Calculated properties

Task: estimate the DFT-r2SCAN result for a neutral Sc vacancy (V_Sc) (8-fold site) in CuIr2Sc3 in P4/mmm (24-atom host supercell, chemical potentials taken from the elemental phases).
Answer: energy of formation 4.3 eV

Task: estimate the rVV10 result for a neutral Te vacancy (site 2 of 3) in W2Mo2S5Te3 in Pm (24-atom cell, from the pure elements).
Answer: energy of formation 2.3 eV

Task: estimate the vdW-DF-cx result for a neutral Ni-on-Si antisite defect (Ni_Si) (9-fold site) in MoNi2Si3 in Pmc21 (24-atom host supercell, chemical potentials taken from the elemental phases) (remark: doubtful: it includes the strain energy of another functional's geometry).
Answer: energy of formation 2.4 eV

Q: What does DFT-PBEsol give for a neutral Nb vacancy (V_Nb) in AlNbO4 (aluminum niobate) in F-43m (24-atom host supercell, chemical potentials taken from the elemental phases)?
A: The energy of formation is 19.5 eV.

Task: estimate the MACE-MPA-0+D3(BJ) (machine-learned potential) result for a neutral Si vacancy (site 5 of 5) in Ti3Si5C8 in Pm (32-atom cell, from the pure elements) (remark: doubtful: the cell, or its vacuum, may be too small for this result).
Answer: energy of formation 5.6 eV

Task: estimate the r2SCAN+D4+SOC result for a neutral C interstitial in MgIn2Bi in P4/mmm (32-atom cell, from the pure elements) (remark: doubtful: it includes the strain energy of another functional's geometry).
Answer: energy of formation 3.1 eV

Q: What does DFT-PBEsol give for a neutral Pd vacancy (V_Pd) in AgLaPdSn2 in P4/nmm (30-atom host supercell, chemical potentials taken from the elemental phases)?
A: The energy of formation is 1.4 eV.

Task: estimate the DFT-r2SCAN result for a neutral Ga vacancy (V_Ga) (site 1 of 3) in AlGa3InN5 in R3m (40-atom host supercell, chemical potentials taken from the elemental phases).
Answer: energy of formation 6.9 eV

Task: estimate the r2SCAN+rVV10 result for a neutral O vacancy (V_O) (site 3 of 4) in CoNa4O4 in P-1 (36-atom host supercell, chemical potentials taken from the elemental phases) (remark: not the ground state; doubtful: it includes the strain energy of another functional's geometry).
Answer: energy of formation 3.2 eV

Task: estimate the DFT-HSE06 result for a neutral Sn-on-Sr antisite in Sr2HfSnO6 in P21/c (40-atom cell, from the pure elements) (remark: doubtful: it includes the strain energy of another functional's geometry).
Answer: energy of formation 5.0 eV

Task: estimate the DFT-r2SCAN result for a neutral Nb-on-vanadium antisite defect (Nb_V) in Au2Nb2V in I4/mmm (25-atom host supercell, chemical potentials taken from the elemental phases).
Answer: energy of formation -0.1 eV

Q: What does PET-OMAD-S (machine-learned potential) give for a neutral Hf vacancy (V_Hf) (7-fold site) in Hf5Sn4 in P63/mcm (supercell size: 36 atoms, chemical potential limit: Hf-rich)?
A: The energy of formation is 1.6 eV.

Q: What does DFT-PBEsol give for a neutral Nb vacancy (V_Nb) (site 5 of 7) in ordered Ta0.0625Nb0.9375 in Cmmm (supercell size: 32 atoms, chemical potential limit: Nb-rich)?
A: The energy of formation is 3.1 eV.

Task: estimate the GAM result for a neutral Se vacancy (next to 1 Cu, 1 Sc and 2 Zr) in ScCuZrSe4 in Imma (28-atom cell, from the pure elements) (remark: doubtful: it includes the strain energy of another functional's geometry).
Answer: energy of formation 2.6 eV

Task: estimate the DFT-PBEsol result for a neutral He interstitial defect (He_i) in AuK3Sn4 in Pmmn (32-atom host supercell, chemical potentials taken from the elemental phases).
Answer: energy of formation 0.2 eV

Task: estimate the DFT-HSE06 result for a neutral P vacancy (V_P) in GaNi7P2 in I4/mmm (50-atom host supercell, chemical potentials taken from the elemental phases) (remark: doubtful: it includes the strain energy of another functional's geometry).
Answer: energy of formation 3.5 eV